DFT results

Cd3MgSeTe3 (Pmm2)
functional: DFT-r2SCAN
frequency of the lowest Γ-point optical mode (negative values denote imaginary frequencies): 33.95 1/cm
average lattice thermal conductivity at room temperature: 4.358 W m⁻¹ K⁻¹
average lattice thermal conductivity of the isotopically pure crystal at room temperature: 4.428 W m⁻¹ K⁻¹

NaAlSe2 (C2, No. 5), -1.2% [010] uniaxial strain
functional: DFT-PBEsol
frequency of the lowest Γ-point optical mode (negative values denote imaginary frequencies): 51.05 1/cm
relative permittivity εr (electronic contribution, averaged over directions): 3.045
orientationally averaged refractive index in the long-wavelength limit: 1.745